DFT results

NbW4 in C2/m, (100) surface, 19.4 Å film by PBEsol → E_surf 3.8 J m-2